WC run on trigonal SrGa2Ge2 (space group P-3m1) finished: lowest zone-centre optic mode frequency (negative when imaginary) = 33.62 cm⁻¹
SevenNet-l3i5 (machine-learned potential) run on β-Sn, +1.5% strain along [100], no Poisson relaxation finished: lowest zone-centre optic mode frequency (negative when imaginary) = 40.88 cm⁻¹